Calculated properties

## O vacancy near the interface of amorphous SiO2 on monolayer MoS2, interface 1, depth 5.1 Å into a-SiO2, 2 silicon neighbors
HISS results
remark: one site in one model; shallow levels aren't counted
stable charge with the Fermi level at the VBM of monolayer MoS2: 2 e
stable charge with the Fermi level at the CBM of monolayer MoS2: 0.00 e

## Mo_Al substitutional defect near the interface of amorphous Al2O3 on 1L MoS2, interface 1, depth 2.0 Å into a-Al2O3, 4 oxygen neighbors
TASK results
remark: one site in one model; shallow levels aren't counted; includes a wider rearrangement of the stack; the defect moves or rebonds away from this site
stable charge with the Fermi level at the VBM of monolayer MoS2: 3 e
stable charge with the Fermi level at the CBM of monolayer MoS2: 2 e